Computed values

clean Cu(111) + 1.5 Br/nm², recoil ejection of Br from the surface, outermost Br atom with 3 Br-Cu bonds to the surface, 3.488 eV recoil along the outward surface normal, 0.66 nm² cell, 0 K, single trajectory by r²SCAN molecular dynamics → peak retarding force on the recoiling bromine atom 1.69 eV/Å, upward shift of the bromine atom where the force is largest 0.77 Å, angle between the flight direction and the surface normal as the Br comes clear 0 degrees, in-plane kinetic energy of Br on leaving the surface 0.00 eV, kinetic energy of the substrate when Br clears the surface 0.09 eV, maximum substrate atom displacement at the moment of Br escape 0.13 Å